DFT results

Within vdW-DF3-opt2, B3AlNAs2P in Amm2, orthorhombic (remark: doubtful: it includes the strain energy of another functional's geometry) is found to have an E_f of -0.2 eV/atom.

Within HSE06+D3(BJ), ZrSn3Te8 in P2/m, monoclinic (remark: doubtful: it includes the strain energy of another functional's geometry) is found to have an E_f of -0.3 eV/atom.